Calculations on LaFe₃O₆ in P3m1 with PBEsol (remark: not the ground state) yield a spin polarisation near the Fermi level of 5.71 % and a largest spin moment on one atom of 3.759 μB.
Calculations on Al8NAs4Sb3 in P3m1 (at 1.5 GPa) with LDA yield a density of states within about 0.4 eV of the Fermi level of 0.086 states/eV per atom.
With LDA, we obtain for CsTlCl₃ in Fm-3m (+2% uniaxial strain along [110]) (remark: doubtful) a hole mass (harmonic mean over directions) of 0.575 m_e.
With SevenNet-l3i5 (machine-learned potential), we obtain for A-type Pr₂O₃ (-4.5% uniaxial strain along [1-100], other dimensions held) an energy relative to the unstrained cell of 22.42 meV/atom and a uniaxial stress, positive in tension of -10.18 GPa.